Calculations on a zirconium atom occupying an aluminum lattice site in w-aluminum nitride (charge state -1, 2 unpaired electrons, free-carrier scattering neglected, directionally averaged) with r2SCAN + T-matrix and Boltzmann transport (remark: this method missed its lab check on dopants that give free carriers; the defect's scattering is probably a little low; leaves out scattering by the defect's spin or reorientation) yield a lattice heat conductivity for 1 × 10¹⁷ defects per cubic centimetre at room temperature of 342 W/(m K), a κph (T = 300 K, n_def = 1 × 10¹⁸ cm⁻³) of 325 W/(m K), a κL at room temperature with 1 × 10¹⁹ defects/cm³ of 247 W/(m K), a kph (300 K, defect conc. 1e20 cm⁻³) of 115 W/(m K) and a lattice thermal conductivity at room temperature for a defect concentration of 1 × 10²¹ cm⁻³ of 36.3 W/(m K).
Calculations on As on O's site in α-Ga2O3 [R-3c] (charge +5, As relaxed off the site, like an interstitial beside a vacancy, no free-carrier scattering, 1e20 defects/cm³, averaged over directions) with HSE06 (partly with r2SCAN force constants) + T-matrix and Boltzmann transport (remark: the same calculation in r2SCAN missed its lab check on dopants that give free carriers; the defect's scattering is probably a little low; rough, as a distortion around the defect is nearly unstable) yield a lattice contribution to thermal conductivity at room temperature including boundary scattering with Lb = 20 nm of 4.12 W/(m K), a lattice contribution to thermal conductivity at room temperature including boundary scattering with Lb = 100 nm of 5.23 W/(m K) and a lattice contribution to thermal conductivity at room temperature including boundary scattering with Lb = 1000 nm of 6.58 W/(m K).
With PBEsol (partly with r2SCAN force constants) + T-matrix and Boltzmann transport, we obtain for N on Sb's site in AlSb [F-43m] (charge -1, 1 unpaired electron, no free-carrier scattering, 1e20 defects/cm³) (remark: the same calculation in r2SCAN missed its lab check on dopants that give free carriers; the defect's scattering is probably a little low; leaves out scattering by the defect's spin or reorientation) a lattice contribution to thermal conductivity at room temperature including boundary scattering with Lb = 20 nm of 3.18 W/(m K), a lattice contribution to thermal conductivity at room temperature including boundary scattering with Lb = 100 nm of 5.93 W/(m K) and a lattice contribution to thermal conductivity at room temperature including boundary scattering with Lb = 1000 nm of 11.1 W/(m K).
With PBEsol (partly with r2SCAN force constants) + T-matrix and Boltzmann transport, we obtain for interstitial H in zinc-blende ZnSe [F-43m] (charge +1, no free-carrier scattering, 1e20 defects/cm³) (remark: the same calculation in r2SCAN missed its lab check on dopants that give free carriers; the defect's scattering is probably a little low; rough, as an atom is too loosely held to be harmonic) a lattice contribution to thermal conductivity at room temperature including boundary scattering with Lb = 20 nm of 3.08 W/(m K), a lattice contribution to thermal conductivity at room temperature including boundary scattering with Lb = 100 nm of 5.16 W/(m K) and a lattice contribution to thermal conductivity at room temperature including boundary scattering with Lb = 1000 nm of 7.47 W/(m K).
With PBEsol (partly with r2SCAN force constants) + T-matrix and Boltzmann transport, we obtain for Re on C's site in C [Fd-3m] (charge +1, 2 unpaired electrons, no free-carrier scattering, 1e20 defects/cm³) (remark: the same calculation in r2SCAN missed its lab check on dopants that give free carriers; leaves out scattering by the defect's spin or reorientation; from a small supercell, whose images affect the defect strongly) a lattice contribution to thermal conductivity at room temperature including boundary scattering with Lb = 20 nm of 62.1 W/(m K), a lattice contribution to thermal conductivity at room temperature including boundary scattering with Lb = 100 nm of 160 W/(m K) and a lattice contribution to thermal conductivity at room temperature including boundary scattering with Lb = 1000 nm of 285 W/(m K).
With r2SCAN + T-matrix and Boltzmann transport, we obtain for Bi on Mg's site in MgO [Fm-3m] (charge +3, no free-carrier scattering, 1e20 defects/cm³) (remark: this method missed its lab check on dopants that give free carriers; the defect's scattering is probably a little low) a lattice contribution to thermal conductivity at room temperature including boundary scattering with Lb = 20 nm of 14.7 W/(m K), a lattice contribution to thermal conductivity at room temperature including boundary scattering with Lb = 100 nm of 21.0 W/(m K) and a lattice contribution to thermal conductivity at room temperature including boundary scattering with Lb = 1000 nm of 26.3 W/(m K).
Calculations on a fluorine interstitial defect in ZB gallium arsenide (q = +1, n_def = 1 × 10²⁰ cm⁻³, no scattering by free carriers) with r2SCAN + T-matrix and Boltzmann transport (remark: this method missed its lab check on dopants that give free carriers; the defect's scattering is probably a little low; rough, as an atom is too loosely held to be harmonic; its structure depends on the supercell's size) yield a lattice contribution to thermal conductivity at room temperature including boundary scattering with Lb = 20 nm of 5.74 W/(m K), a lattice contribution to thermal conductivity at room temperature including boundary scattering with Lb = 100 nm of 11.0 W/(m K) and a lattice contribution to thermal conductivity at room temperature including boundary scattering with Lb = 1000 nm of 17.6 W/(m K).
With r2SCAN + T-matrix and Boltzmann transport, we obtain for Na on Ga's site in wurtzite GaN [P63mc] (charge +1, 3 unpaired electrons, no free-carrier scattering, averaged over directions) (remark: this method missed its lab check on dopants that give free carriers; the defect's scattering is probably a little low; leaves out scattering by the defect's spin or reorientation; the change in the bonds probably reaches beyond the atoms calculated; sensitive to a small gap between the defect's levels) a lattice heat conductivity for 1 × 10¹⁷ defects per cubic centimetre at room temperature of 240 W/(m K), a κph (T = 300 K, n_def = 1 × 10¹⁸ cm⁻³) of 233 W/(m K), a κL at room temperature with 1 × 10¹⁹ defects/cm³ of 188 W/(m K) and a kph (300 K, defect conc. 1e20 cm⁻³) of 84.0 W/(m K).
Calculations on Ru on Si's site in 4H-SiC [P63mc] (4H polytype, hexagonal (h) Si site, charge +1, 1 unpaired electron, no free-carrier scattering, averaged over directions) with HSE06 (partly with r2SCAN force constants) + T-matrix and Boltzmann transport (remark: the same calculation in r2SCAN missed its lab check on dopants that give free carriers; the defect's scattering is probably a little low; leaves out scattering by the defect's spin or reorientation; rough, as its electronic state depends on the k-points; the force constants are rough) yield a lattice heat conductivity for 1 × 10¹⁷ defects per cubic centimetre at room temperature of 466 W/(m K), a κph (T = 300 K, n_def = 1 × 10¹⁸ cm⁻³) of 431 W/(m K), a κL at room temperature with 1 × 10¹⁹ defects/cm³ of 328 W/(m K) and a kph (300 K, defect conc. 1e20 cm⁻³) of 174 W/(m K).
Calculations on a boron interstitial defect in diamond-cubic germanium (-1 charge state, excluding phonon scattering by free carriers) with r2SCAN + T-matrix and Boltzmann transport (remark: this method missed its lab check on dopants that give free carriers; rough, as its electronic state depends on the k-points) yield a lattice heat conductivity for 1 × 10¹⁷ defects per cubic centimetre at room temperature of 60.2 W/(m K), a κph (T = 300 K, n_def = 1 × 10¹⁸ cm⁻³) of 59.0 W/(m K), a κL at room temperature with 1 × 10¹⁹ defects/cm³ of 50.5 W/(m K), a kph (300 K, defect conc. 1e20 cm⁻³) of 28.3 W/(m K) and a lattice thermal conductivity at room temperature for a defect concentration of 1 × 10²¹ cm⁻³ of 9.73 W/(m K).